{"formula": "alpha-Al2O3", "sg": "R-3c", "case": "hafnium-yttrium pair (Hf_{Al}–Y_{Al}), charge 0, spin 1/2, about C3 symmetry, nucleus: O with 3 Al at 1.84 to 1.98 Å and 1 Hf at 2.04 Å, 2.04 Å from the atom with the most spin, mean of 3 alike", "xc": "DFT-HSE06", "¹⁷O A_iso [MHz]": 0.83, "anisotropic part b of the ¹⁷O hyperfine interaction (A∥ = a_iso + 2b) [MHz]": -2.54, "net unpaired spin inside the atomic Voronoi polyhedron [electrons]": 0.031, "integrated p spin density inside the atomic PAW sphere [electrons]": 0.005}
{"formula": "monoclinic HfO2", "case": "vanadium incorporated on the hafnium sublattice, charge 0, spin 1/2, about C1 symmetry, nucleus: O with 1 V at 1.88 Å and 2 Hf at 2.10 to 2.17 Å, 1.88 Å from the atom with the most spin", "xc": "DFT-HSE06", "¹⁷O A_iso [MHz]": 6.14, "anisotropic part b of the ¹⁷O hyperfine interaction (A∥ = a_iso + 2b) [MHz]": -4.84, "electric quadrupole interaction constant eQV_zz/h of O-17 [MHz]": -2.90, "electric field gradient asymmetry parameter": 0.44, "net unpaired spin inside the atomic Voronoi polyhedron [electrons]": -0.007, "s-orbital spin population in the atom's PAW sphere [electrons]": -0.001}